Calculated properties

Formula; Space group; Theory; Remark; Formation energy per atom [eV atom⁻¹]
CLiSc₂Sn; P4/mmm, tetragonal; GGA-PBEsol; -; -0.51
GeLaRu₂Si; I4mm, tetragonal; DFT-LDA; doubtful: it includes the strain energy of another functional's geometry; -0.79
Ag₃Cu₃Ga₂ intermetallic; Pmmm, orthorhombic; r²SCAN; -; 0.04
HNZr; P4₂22, tetragonal; HSE; doubtful: it includes the strain energy of another functional's geometry; -1.01